Computed values

C3Si (Pmma), +1.5% biaxial strain in the (001) plane by HSE06 hybrid DFT => lattice constant a 2.831 Å, lattice constant b 2.842 Å, lattice constant c 8.056 Å, density 3.285 g/cm³, mean distance to the nearest neighbour 1.699 Å, shortest distance from C to its first shell of neighbours 1.652 Å
InSc₂Y₂N₅ (C2) by r2SCAN meta-GGA => density 5.777 g/cm³, mean distance to the nearest neighbour 2.298 Å, lattice constant a 5.726 Å, lattice constant b 16.73 Å, lattice constant c 5.760 Å, β of the conventional cell 109.4 °
UCs₂O₂Cl₄ (C2/m) by r2SCAN meta-GGA => lowest optical phonon at the zone centre (negative if imaginary) 35.87 cm⁻¹, mean electronic relative permittivity 2.763, long-wavelength refractive index (mean over directions) 1.662; vs measured: refractive index 1.674 (at 589 nm, middle principal value)
Fe₄Ca₄P₄CN₃ (I4mm) by PBEsol+DMFT => largest lasting moment of a d shell in the paramagnet 0.239 μB, largest instantaneous moment of a d shell 1.660 μB, mass enhancement of the quasiparticles 1.456